DFT results

Formula & Symmetry & System & expt. & Theory & Calculated bandgap [eV] \\
\hline
ordered Ge$_{0.5}$Si$_{0.5}$O$_{2}$ & Cmmm & -3% biaxial strain parallel to (001) & - & EV93 & 3.98 \\
In2BNP2 & Cm & -1.5% uniaxial strain along [001] & - & HSE06 hybrid DFT & 0.54 \\
AlZn$_{2}$ & C2/m & - & - & HISS & 0.00 \\
Cd5ZnS4Se2 & Pmm2 & - & - & HSE06 hybrid DFT & 1.91 \\
SnZnInLa & Pmmm & - & - & HISS+SOC & 0.00 \\
V4NiZn & P4/mmm & - & - & rSCAN & 0.00 \\
bixbyite In2O3 & Ia-3 & - & band gap = 2.8 eV (indirect) & HSE06 hybrid DFT & 2.60 \\
ordered Sn$_{0.25}$Si$_{0.25}$Ge$_{0.5}$ & Pmm2 & uniaxial [100] strain of -0.8% & - & DFT (PBEsol) & 0.00 \\
AsNO & Cc & - & - & evGW0@r²SCAN & 5.06 \\
Cs$_{4}$FrHBr$_{4}$ & I4/m & - & - & AM05 & 2.92 \\
Al5P2SbAs2 & C2 & - & - & evGW@r²SCAN & 2.20 \\
Sr3Ca3Ag4Zn2 & C2/m & - & - & r²SCAN+D3(BJ) & 0.00 \\
V4Au & I4/m & - & - & r2SCAN meta-GGA & 0.00 \\
Lu$_{2}$Ba$_{3}$O$_{7}$ & I4/mmm & pressurized to 6 GPa & - & DFT (PBEsol) & 0.00 \\
Y2ScInN4 & P4/mmm & +3% biaxial strain in the (001) plane, other dimensions held & - & HSEsol & 0.19 \\
Ni$_{2}$LaSi & Pmmn & - & - & r2SCAN meta-GGA & 0.00 \\
V$_{2}$SnSrO$_{8}$ & P-3m1 & -1.5% biaxial strain parallel to (11-20) & - & DD-RSH-CAM & 6.86 \\
Be2Zn3CdSe4Te2 & P1 & - & - & HSE06 hybrid DFT & 2.37 \\
Na2AgBr3 & I4/mmm & - & - & DSH & 4.64 \\
Na$_{2}$CsSbSe$_{2}$S$_{2}$ & Fmm2 & - & - & DFT-LDA & 1.81 \\
InLa$_{2}$S$_{4}$Cl & C2/m & - & - & DD-RSH-CAM+SOC & 2.28 \\
Ga$_{2}$MoNaF$_{6}$ & Fm-3m & - & - & PBEsol+SOC & 0.28 \\
GaLiHf$_{2}$ & Fm-3m & at the lattice parameters of Hf$_{2}$CuGa & - & r2SCAN meta-GGA & 0.00 \\
Be$_{2}$Cd$_{4}$STe$_{5}$ & P3m1 & - & - & HSE06 hybrid DFT & 1.40 \\